[HSE06 hybrid DFT] tetragonal Bi1 Pd6 Ta1 [P4/mmm, No. 123]: density of states within about 0.4 eV of the Fermi level = 0.433 states/eV per atom
[GGA-PBEsol] O4 Pd1 Ru1, slab model of the (010) surface, about 10 Å thick ({110} on the underlying tetragonal axes): density of states within about 0.2 eV of the Fermi level = 0.999 states/eV per atom
[GGA-PBEsol] orthorhombic Mo1 P2 [Cmc21, No. 36], lithium substituting for molybdenum (Li_Mo), 1 in 12: density of states within about 0.4 eV of the Fermi level = 0.208 states/eV per atom
[r2SCAN+rVV10] orthorhombic Fe1 O4 Se1 [Pmn21, No. 31] (remark: not the ground state): largest spin moment on one atom = 3.543 μB
[r2SCAN+rVV10] Co5Ni [P-62m]: calculated band gap = 0.00 eV
[HSE06 hybrid DFT] tetragonal Ni1 Pt1 Ti1 Zn1 [I-4m2, No. 119], tantalum substituting for titanium (Ta_Ti), 1 in 8: substitution energy = 1.27 eV
[r2SCAN meta-GGA] Pt3 Ti1, slab model of the (100) surface, about 8 Å thick: density of states within about 0.2 eV of the Fermi level = 0.790 states/eV per atom
[HSE06 hybrid DFT] monoclinic Ga3 N1 P1 Sb1(010) surface [Cm, No. 8], 3.7 Å film: ionization energy = 5.86 eV
[GGA-PBEsol] orthorhombic Ir3 Zn1(100) surface [Imm2, No. 44], 6.8 Å film: work function = 4.84 eV
[HSE06 hybrid DFT] monoclinic CdC4N2H4Cl2(100) surface [C2/m, No. 12], 17.3 Å film: surface energy = 0.05 J/m2
[HSE06 hybrid DFT] monoclinic Ga2 Sc3 Zn7 [C2/m, No. 12]: density of states within about 0.4 eV of the Fermi level = 0.476 states/eV per atom
[r2SCAN+rVV10] tetragonal Ba5 Bi2 O2 [P4/mmm, No. 123], neutral bismuth vacancy (V_Bi) (8-fold site), 36-atom cell (remark: doubtful: the moment doesn't fit the electron count, so bands are partly filled on this k-mesh): net spin moment of the cell = 0.750 μB, largest spin moment on one atom = 0.016 μB
[MACE-MPA-0 (machine-learned potential)] tetragonal Fe1 Nb2 Pt1 Sn2 [I-42d, No. 122]: elastic constant C44 = 69.24 GPa, Poisson's ratio (Hill average) = 0.334, longitudinal speed of sound in a polycrystal = 5.140 km/s, transverse speed of sound in a polycrystal = 2.565 km/s, elastic Debye temperature = 321.7 K
[r2SCAN meta-GGA] Ni4 Pt5, slab model of the (001) surface, about 8 Å thick ({210} on the underlying cubic axes), with Ir for the outermost Ni: net moment = 0.53 μB/atom
[r2SCAN meta-GGA] tetragonal Ba2 N2 Zn1 [I4/mmm, No. 139], neutral lithium interstitial defect (Li_i), 25-atom cell: largest shift of a host atom = 0.266 Å
[GGA-PBEsol] orthorhombic In4 Ir1 La1(001) surface [Pmma, No. 51], 7.4 Å film: work function = 3.52 eV